Calculated properties

Crystal & Symmetry & System & Functional & Remark & Formation energy [eV per atom] \\
\hline
Ni₂Fe & No. 164 & - & DFT-PBEsol & - & 0.0 \\
PtSnO₄ & No. 10 & - & DFT-PBEsol & - & -1.2 \\
GeMo₂C₂Sn & No. 119 & - & hybrid DFT (HSE06) & - & 1.0 \\
Hf6ZrTiAs2 & P4/mmm & - & DFT (r2SCAN) & - & 0.1 \\
BaZnAlGa2 & Imm2 & - & r2SCAN+SOC & - & -0.4 \\
Mn₂Ge & No. 194 & spins ferromagnetic & optB88-vdW & - & 0.0 \\
TiGd₃O & No. 115 & - & DFT-PBEsol & doubtful & -1.1 \\
SnTiBa₂O₆ & No. 225 & - & DFT (r2SCAN) & - & -3.0 \\
ordered Ta₀.₅Nb₀.₅Al₃ & No. 38 & - & PET-OMAD-S (machine-learned potential) & - & -0.4 \\
TiZr₂Te₆ & No. 12 & - & vdW-DF2 & doubtful: it includes the strain energy of another functional's geometry & -0.7 \\
Sn₂ZrS₄Se₂ & No. 12 & - & rev-vdW-DF2 & - & -0.8 \\
SnCd₃Ag₂ & No. 12 & - & DFT (r2SCAN) & - & 0.1 \\
IrPd₃Te₆ & No. 8 & - & DFT (LDA) & doubtful: it includes the strain energy of another functional's geometry & -0.2 \\
AcOH & R-3m & - & DFT-PBEsol & - & -2.2 \\
SnAuSb & No. 156 & - & DFT (LDA) & doubtful: it includes the strain energy of another functional's geometry & -0.1 \\
Ir2PtNi & Pmm2 & - & hybrid DFT (HSE06) & doubtful: it includes the strain energy of another functional's geometry & 0.1 \\